First-principles data

At the RPBE + dilute-defect thermodynamics level, Al2Sc [Fd-3m] (0.2 at.% excess Sc) (remark: the same calculation in r2SCAN missed its lab check on diffusion in compounds; a lower path may exist) shows an apparent activation energy for interstitial-mediated diffusion at 300 °C, Al interstitial, formation plus migration of 4.17 eV and an apparent activation energy for interstitial-mediated diffusion at 300 °C, Sc interstitial, formation plus migration of 4.20 eV.